Computed values

r2SCAN meta-GGA predicts that NaSrYH6 (P-6) has a density of 3.06 g/cm³ and a cohesive energy of 2.94 eV/atom.
r2SCAN+U gives the (201) face of Ni2O(SO4) (C2/m, No. 12) (remark: perhaps lowered by a distortion) a surface energy of 0.60 J/m².
r2SCAN+U predicts that the (010) face of ZnFeO(PO4) (Cc, No. 9) (remark: perhaps lowered by a distortion) has a surface energy of 1.01 J/m².
r2SCAN meta-GGA gives K5AgI4 (I4/mmm, No. 139) a magnetic moment of 0.00 μB per atom.